Computed values

According to r²SCAN+rVV10, the etch step (*Si)3Si(CH3) + HF(g) → (*Si)2SiF(CH3) + *SiH (HF breaking the Si-Si back bond) on slab of Si(111) whose top-layer atoms are each capped with one H (simulation box with 1.15 nm² in-plane area) (remark: this method missed its lab check on barriers; a lower path may exist) has an E_act (adsorbed reactants → TS) of 1.97 eV, an ETS (relative to separated reactants) of 1.80 eV and an energy barrier for the reverse reaction of 2.01 eV.
At the r²SCAN on r²SCAN+rVV10 geometries level, a C atom (bonded to 2 F and C, and to N of the surface) of intact adsorbed hexafluorobutadiene on bare (10-10) face of AlN (coverage 1.08 × 10¹⁴ cm⁻²) (remark: at best metastable, as a reacted form is lower) shows a C Bader charge (ground state) of 1.49 e, a Bader charge of C with the core hole (hole charge included) of 0.49 e and an adsorbate's uptake of Bader electrons in response to core ionisation (overstates the charge transfer) of 0.74.